Simulation summary

r2SCAN+rVV10 run on SiI2 in No. 62 finished: binding energy Eb between chains = 168 meV/Å
r2SCAN+rVV10 run on VF5 in No. 62 finished: binding energy Eb between chains = 109 meV/Å, chain binding energy excluding the van der Waals correction = 33 meV/Å